When the reaction In* + pyridine(g) → In(py)* (py = pyridine) at a top In atom (originally bonded to 3 O and 3 F) on fluorinated bixbyite In2O3(111), with 3.4 F per nm² (1.78 nm² cell) is calculated with HSE06-D3(BJ)//r2SCAN+rVV10 (remark: not checked against measurements; a state may be metastable), the reaction energy of the ligand uptake step is -0.70 eV. We ran HSE06 on the H-Ge pair (H<sub>i</sub>–Ge<sub>Si</sub>) in beta-Si<sub>3</sub>N<sub>4</sub> (charge 0, spin 1/2, about Cs symmetry, nucleus: N with 2 Si at 1.72 Å and 1 Ge at 1.85 Å, 1.85 Å from the atom with the most spin) (remark: this charge is never the stable one) and found that its site-projected net spin of p character (PAW sphere) is 0.098 electrons. When Sn incorporated on the Hf sublattice (SnHf) in monoclinic HfO<sub>2</sub> (global-minimum configuration found for each charge state) is calculated with HSEsol (remark: not checked against measurements), the Ω<sub>rel</sub> at q = 0 is 0.0 Å3, the formation energy sensitivity to equibiaxial tensile strain in the (001) plane for the defect with charge 0, ∂E<sub>form</sub>/∂ε is 28 meV/% and the formation energy change per unit tensile strain under [100] uniaxial stress, defect charge 0 is 1 meV/%. When Ru incorporated on the Sr sublattice (RuSr) in cubic perovskite SrTiO<sub>3</sub> is calculated with HSE06 (remark: a charge may not be stable; a further charge may be stable), the lower limit of the stable charge states is -2 e.